Task: estimate the r2SCAN meta-GGA result for WCoP (space group #62).
Answer: volume-normalized absorption cross section of a small nanosphere in water (400–700 nm) 10 μm²/μm³ and volume-normalized absorption cross section of a small nanosphere in water (700–1350 nm) 4.3 μm²/μm³